Computed values

PBEsol (partly with r2SCAN force constants) + T-matrix and Boltzmann transport gives a B interstitial defect in wurtzite beryllium monoxide (charge +3, no free-carrier scattering, 1e20 defects/cm³, 300 K, relaxation-time approximation) (remark: the same calculation in r2SCAN missed its lab check on dopants that give free carriers; the defect's scattering is probably a little low) a phonon frequency at 50% thermal conductivity accumulation of 6.1 THz and a phonon mean-free-path threshold below which 50% of heat conduction occurs of 77 nm.